Formula & Space group & Case & Functional & N(E) within ~0.4 eV of E$_{F}$ [states/eV per atom] \\
\hline
PdAu$_{2}$In & I-4m2, #119 & Mg dopant on an In site, 1 in 8 & PBEsol & 0.338 \\